DFT results

When the vacancy-Hf pair (VO–HfSi) in α-quartz silica (charge -1, spin 1/2, about C1 symmetry, nucleus: O with 2 Si at 1.59 to 1.68 Å, 3.82 Å from the atom with the most spin) is calculated with DFT-HSE06 (remark: a lower, rearranged state exists), the isotropic ¹⁷O hyperfine coupling a is -25.5 MHz, the axial ¹⁷O hyperfine coupling b (A∥ = a + 2b) is -2.21 MHz, the quadrupole coupling eQVzz/h of ¹⁷O is -4.91 MHz, the field-gradient asymmetry η is 0.35, the net spin on the atom (in its Voronoi cell) is 0.022 electrons and the net s spin on the atom (in its PAW sphere) is 0.003 electrons.